LAK on r2SCAN geometries gives a Zn atom (bonded to 4 O; 3.11 Å from the defect) at an O vacancy holding one H (charge +1; as H on metal; the missing O was bonded to 2 Ga and 1 Zn; nearest metals Ga at 1.7 Å, Zn at 2.9 Å, Ga at 3.0 Å, Zn at 3.4 Å and Zn at 3.4 Å) in amorphous oxide of Ga and Zn in the atomic ratio 1:2 (remark: such values missed their lab check; a learned potential made the glass) an electric quadrupole interaction constant C_Q(⁶⁷Zn) of -18.5 MHz.

HSE06 on r2SCAN geometries gives a Zn atom (bonded to 4 O; 3.84 Å from the defect) at an O vacancy (charge 0; the missing O was bonded to 2 In and 2 Zn; nearest metals Zn at 1.6 Å, In at 2.0 Å, Zn at 2.2 Å, In at 2.6 Å and Zn at 2.7 Å) in amorphous oxide of In and Zn in the atomic ratio 1:3 (remark: such values missed their lab check; a learned potential made the glass; it may ionize in a larger cell) an electric quadrupole interaction constant C_Q(⁶⁷Zn) of 15.4 MHz.

HSE06 on r2SCAN geometries gives a Zn atom (bonded to 4 O; 3.26 Å from the defect) at interstitial H (charge -1; as H on metal; nearest metals Zn at 1.7 Å, Zn at 1.8 Å, Zn at 2.2 Å, Zn at 2.7 Å and Zn at 2.9 Å) in amorphous InGaZnO_x (In/Ga/Zn molar ratio 1/1/4) (remark: such values missed their lab check; a learned potential made the glass; usually not the lowest form at this charge) an electric quadrupole interaction constant C_Q(⁶⁷Zn) of -16.1 MHz.

HSE06 on r2SCAN geometries gives a Zn atom (neighbours O at 1.94, 1.99 and 2.02 Å; H at 1.65 Å; nearest metal Zn at 2.92 Å; 1.65 Å from the defect) at interstitial H (charge -1; as H on metal; nearest metals Zn at 1.7 Å, Zn at 1.7 Å, Ga at 3.3 Å, Zn at 3.5 Å and In at 3.7 Å) in amorphous InGaZnO4 of low density (5.53 g/cm³) (remark: such values missed their lab check; a learned potential made the glass; usually not the lowest form at this charge) an electric quadrupole interaction constant C_Q(⁶⁷Zn) of -11.1 MHz and an asymmetry parameter η of the electric field gradient tensor of 0.65.

r2SCAN meta-GGA predicts that a Zn atom (bonded to 5 O; to 4 O without the defect; 2.47 Å from the defect) at interstitial H (charge +1; as a hydroxyl; nearest metals Zn at 2.2 Å, Zn at 2.4 Å, Zn at 2.5 Å, Ga at 2.5 Å and In at 2.7 Å) in amorphous InGaZnO_x (In/Ga/Zn molar ratio 1/1/2) (remark: such values missed their lab check; a learned potential made the glass; the sign means little, as η is near 1) has an electric quadrupole interaction constant C_Q(⁶⁷Zn) of 21.2 MHz and an asymmetry parameter η of the electric field gradient tensor of 0.93.

LAK on r2SCAN geometries gives a Zn atom (bonded to 4 O; to 5 O without the defect; 2.40 Å from the defect) at an O vacancy (charge 0; the missing O was bonded to 3 In and 1 Zn; nearest metals In at 1.7 Å, In at 2.1 Å, Zn at 2.4 Å, In at 2.7 Å and Zn at 3.1 Å) in amorphous In-Ga-Zn oxide (In:Ga:Zn = 4:2:3) (remark: such values missed their lab check; a learned potential made the glass; it may ionize in a larger cell) an electric quadrupole interaction constant C_Q(⁶⁷Zn) of 38.2 MHz.

r2SCAN meta-GGA gives a Zn atom (bonded to 4 O at 1.92 to 2.06 Å) in amorphous InGaZnO_x (In/Ga/Zn molar ratio 5/1/6) (pristine, quenched model 3) (remark: such values missed their lab check; a learned potential made the glass) an electric quadrupole interaction constant C_Q(⁶⁷Zn) of 23.9 MHz and an asymmetry parameter η of the electric field gradient tensor of 0.30.

LAK on r2SCAN geometries gives a Zn atom (neighbours O at 1.93, 2.00 and 2.03 Å; H at 1.60 Å; nearest metal Ga at 2.90 Å; 1.6 Å from the defect) at interstitial H (charge -1; as H on metal; nearest metals Zn at 1.6 Å, Zn at 1.9 Å, Ga at 2.2 Å, Ga at 3.0 Å and Ga at 3.1 Å) in amorphous oxide of Ga and Zn in the atomic ratio 1:1 (remark: such values missed their lab check; a learned potential made the glass; usually not the lowest form at this charge) an electric quadrupole interaction constant C_Q(⁶⁷Zn) of -19.3 MHz and an asymmetry parameter η of the electric field gradient tensor of 0.86.

r2SCAN meta-GGA predicts that a Zn atom (bonded to 4 O; 3.11 Å from the defect) at interstitial H (charge -1; as H on metal; nearest metals Ga at 1.6 Å, Zn at 2.0 Å, Zn at 2.8 Å, Zn at 2.9 Å and Zn at 3.1 Å) in amorphous oxide of Ga and Zn in the atomic ratio 1:5 (remark: such values missed their lab check; a learned potential made the glass; usually not the lowest form at this charge; includes a lasting rearrangement of the glass) has an electric quadrupole interaction constant C_Q(⁶⁷Zn) of 30.4 MHz and an asymmetry parameter η of the electric field gradient tensor of 0.51.

LAK on r2SCAN geometries predicts that a Zn atom (bonded to 4 O; 3.15 Å from the defect) at interstitial H (charge +1; as a hydroxyl; nearest metals Ga at 2.3 Å, Zn at 2.7 Å, In at 2.7 Å, Ga at 2.9 Å and In at 2.9 Å) in amorphous InGaZnO_x (In/Ga/Zn molar ratio 1/3/2) (remark: such values missed their lab check; a learned potential made the glass) has an electric quadrupole interaction constant C_Q(⁶⁷Zn) of -20.3 MHz.

LAK on r2SCAN geometries gives a Zn atom (bonded to 5 O; to 4 O without the defect; 3.89 Å from the defect) at interstitial H (charge -1; as a hydroxyl; nearest metals Zn at 2.4 Å, Zn at 2.5 Å, In at 2.5 Å, In at 2.9 Å and In at 3.3 Å) in amorphous InGaZnO_x (In/Ga/Zn molar ratio 5/1/3) (remark: such values missed their lab check; a learned potential made the glass; it may ionize in a larger cell; metals trap two of the electrons, and in HSE06 such forms are almost never as stable as charge +1; includes a lasting rearrangement of the glass; the sign means little, as η is near 1) an electric quadrupole interaction constant C_Q(⁶⁷Zn) of -20.1 MHz.

HSE06 on r2SCAN geometries gives a Zn atom (bonded to 4 O at 1.93 to 2.09 Å) in amorphous InGaZnO_x (In/Ga/Zn molar ratio 2/1/2) (pristine, quenched model 4) (remark: such values missed their lab check; a learned potential made the glass) an electric quadrupole interaction constant C_Q(⁶⁷Zn) of -28.7 MHz.